Compound; Space group; Method; Remark; Result
La2Pd3Ge2; C2/m; r2SCAN; -; "C11 157 GPa; C12 83.5 GPa; C13 46.3 GPa; C22 144 GPa; C23 69.1 GPa; C33 180 GPa"
sodium chromium molybdenum fluoride NaCr2MoF8; C2/m; r²SCAN+U; -; me* 2.90 m₀
rubidium samarium neptunium sulfide Rb4Sm3NpS8; R-3m; HSE06; 4f levels left out; calculated Eg 1.83 eV
TbAg2O4; C2/c; r2SCAN; -; E_f -1.52 eV atom⁻¹